Simulation summary

We ran optPBE-vdW on LaRhSi (P4/nmm, tetragonal) (at the lattice parameters of CaRhSi) and found that its density of states within about 0.2 eV of the Fermi level is 0.804 states/eV per atom.
When CaGaH5 (F-43m, cubic) is calculated with r²SCAN, the volume is 10 Å³ per atom.